First-principles data

Compound, System, Theory, Remark, Result
reaction Rh(acac)(CO)2* → Rh(CH3C(O)CHC(CH2)O)(CO)2* + H* on Rh(100), acac: acetylacetonate, harmonic transition-state theory on r2SCAN+rVV10//rev-vdW-DF2, the same calculation in rev-vdW-DF2 missed its lab check on barriers, "log10(k1/s⁻¹), forward step, T = 200 °C 9.1; log10(k1/s⁻¹), forward step, T = 300 °C 9.9; log10(k1/s⁻¹), forward step, T = 400 °C 10.4; 300 °C reverse rate constant per site at unit coverages, log10(k/s⁻¹) 6.5; reactive sticking coefficient at 300 °C (log10) 0.0"
reaction Ru(C2H5)Cp(CO)2* → RuCp(CO)2* + C2H5* on Ru(0001) precovered with 5.0 C2H5 per nm², 1.59 nm² cell, harmonic transition-state theory on RPBE//rev-vdW-DF2, "the layer rearranges into a higher form than its reference, and a lower one may exist; the search may have missed a lower arrangement of the layer; may be too fast, as any rise to the separated fragments isn't counted; the reactant is unbound in this method, so this means little", "log10(k1/s⁻¹), forward step, T = 200 °C 8.5; log10(k1/s⁻¹), forward step, T = 300 °C 9.5; log10(k1/s⁻¹), forward step, T = 400 °C 10.2"
the reaction CHCCHC* → CCHC* + CH* on Ir(111) precovered with 5.8 O per nm², 1.03 nm² cell, harmonic transition-state theory on optB88-vdW//rev-vdW-DF2, "the same calculation in rev-vdW-DF2 missed its lab check on clean surfaces' barriers; the barrier may be too high, as the path starts above the reactants' lowest state; the layer rearranges into a higher form than its reference, and a lower one may exist", "log10(k1/s⁻¹), forward step, T = 200 °C -4.7; log10(k1/s⁻¹), forward step, T = 300 °C -1.7; log10(k1/s⁻¹), forward step, T = 400 °C 0.5; 300 °C reverse rate constant per site at unit coverages, log10(k/s⁻¹) -1.1"
elementary step Mo(acac)3(ads) → Mo(CH3C(O)CC(CH3)O)(acac)2(ads) + H(ads) on H-precovered Mo(110) (9.1 H/nm²), "1.75 nm² cell, acac: acetylacetonate", harmonic transition-state theory on RPBE//rev-vdW-DF2, "may be too fast, as any rise to the separated fragments isn't counted", "log10(k1/s⁻¹), forward step, T = 200 °C 7.7; log10(k1/s⁻¹), forward step, T = 300 °C 8.7; log10(k1/s⁻¹), forward step, T = 400 °C 9.4; decadic logarithm of the reactive sticking coefficient at 300 °C in the absence of blocking by the layer -9.5"